DFT results

Calculations on a neutral Ga antisite on the vanadium site in magnesium gallium vanadium phosphide (Mg2GaVP4) (I-4, #82) (32-atom simulation cell, with respect to the elemental phases) with DFT-PBEsol yield a ΔEf of 0.93 eV.
With RPBE, we obtain for a neutral Si monovacancy (site 3 of 5) in tin silicide (Sn3Si5) (R3m, #160) (32-atom supercell, Si-rich conditions) (remark: doubtful: it includes the strain energy of another functional's geometry) a ΔEf of 1.64 eV.